Task: estimate the r2SCAN meta-GGA result for BaTi15C12S6 (space group P-31m).
Answer: density ρ 4.34 g cm⁻³, decomposition energy (negative if stable) 73 meV/atom, cohesion energy 6.53 eV atom⁻¹ and N(E_F) 0.13 per eV per atom

Q: What does r2SCAN meta-GGA give for C17Hf6Sc12Ti6 (space group P-3m1, trigonal)?
A: The density ρ is 5.92 g cm⁻³, the decomposition energy (negative if stable) is 63 meV/atom, the cohesion energy is 6.73 eV atom⁻¹ and the N(E_F) is 0.37 per eV per atom.

Task: estimate the r2SCAN+rVV10 result for Ga7K2Te (space group R-3m, rhombohedral).
Answer: density ρ 4.06 g cm⁻³, decomposition energy (negative if stable) 45 meV/atom, cohesion energy 2.87 eV atom⁻¹ and N(E_F) 0.21 per eV per atom

Q: What does r2SCAN meta-GGA give for Na2Ba4C12H7 (space group P-3m1, trigonal)?
A: The density ρ is 3.46 g cm⁻³, the decomposition energy (negative if stable) is 7 meV/atom, the cohesion energy is 5.01 eV atom⁻¹ and the N(E_F) is 0.13 per eV per atom.

Q: What does r2SCANh give for As6P17Sn12TlZn12 (space group P1, triclinic)?
A: The density ρ is 4.98 g cm⁻³.

Task: estimate the r2SCAN meta-GGA result for Na14Cd3Sb4O20 (space group P-1).
Answer: density ρ 4.83 g cm⁻³, decomposition energy (negative if stable) 33 meV/atom and cohesion energy 3.78 eV atom⁻¹

Task: estimate the r2SCAN meta-GGA result for AlGe (space group P-1).
Answer: density ρ 3.91 g cm⁻³, decomposition energy (negative if stable) 51 meV/atom, cohesion energy 3.68 eV atom⁻¹ and N(E_F) 0.02 per eV per atom

Q: What does r2SCAN meta-GGA give for B144BeO23 (space group Cm, monoclinic)?
A: The density ρ is 2.61 g cm⁻³, the decomposition energy (negative if stable) is 21 meV/atom and the cohesion energy is 6.39 eV atom⁻¹.

Task: estimate the r2SCAN+rVV10 result for GaC2H6TeI (space group P1).
Answer: density ρ 3.41 g cm⁻³, decomposition energy (negative if stable) 23 meV/atom and cohesion energy 3.59 eV atom⁻¹

Q: What does r2SCAN meta-GGA give for O2SrZn (space group Pnma, orthorhombic)?
A: The density ρ is 5.59 g cm⁻³, the decomposition energy (negative if stable) is -13 meV/atom and the cohesion energy is 4.56 eV atom⁻¹.

Task: estimate the r2SCAN+rVV10 result for Al2MgSe4 (space group Pc, monoclinic).
Answer: density ρ 3.72 g cm⁻³, decomposition energy (negative if stable) -16 meV/atom and cohesion energy 4.02 eV atom⁻¹

Task: estimate the r2SCAN meta-GGA result for Bi2Mo3O12 (space group Pbcn) (no spin).
Answer: density ρ 4.02 g cm⁻³ and cohesion energy 5.15 eV atom⁻¹
As measured, Bi2Mo3O12 (P21/c) has a density of 5.95 g/cm³.